Simulation summary

Within DFT (LDA), TiNi₅ (010) (space group Cmmm) (d_slab = 5.3 Å) is found to have a density of states within about 0.2 eV of the Fermi level of 1.231 states/eV per atom.
S_O (site 2 of 2) in SrNi₄O₈ (space group R-3m) (1 out of 16) was studied in vdW-DF2 (remark: doubtful: the cells may differ in a second way, such as a distortion that only some of them made, so their differences needn't come from the stated change), where its density of states within about 0.4 eV of the Fermi level equals 0.590 states/eV per atom, its spin polarisation near the Fermi level equals 45.14 %, its net spin moment of the cell equals 3.63 μB and its largest spin moment on one atom equals 0.952 μB.
Within DFT-PBEsol, TiTa₂Si₂ (100) (space group P4/mbm) (d_slab = 9.9 Å) is found to have a work function of 4.37 eV.
Within DFT-r2SCAN, VCrB2 (space group Amm2) is found to have a lattice constant a of 2.926 Å, a lattice constant b of 2.971 Å and a lattice constant c of 7.892 Å.
Within DFT-PBEsol, Ta₃Mo (010) (space group Immm) (d_slab = 4.6 Å) is found to have a density of states within about 0.2 eV of the Fermi level of 1.196 states/eV per atom.
BaSnBi₂ (110) (space group Cmcm) (d_slab = 9.0 Å) was studied in DFT-r2SCAN, where its work function equals 2.74 eV.
Within DFT-r2SCAN, neutral Vac_La in La₄Sn₃ (space group I-43d) (supercell size: 28 atoms) is found to have a density of states within about 0.4 eV of the Fermi level of 0.661 states/eV per atom.
Within DFT-r2SCAN, Fe₂Al (100) (space group I4/mmm) (d_slab = 7.2 Å) is found to have a surface energy of 2.27 J/m2.